Computed values

GaInAlAs3 (space group Cc, No. 9) was studied in r2SCAN+rVV10 (remark: doubtful: it includes the strain energy of another functional's geometry), where its formation energy referenced to the Imm2 phases of In2GaAs3 and Al2GaAs3 equals 0.936 meV/atom.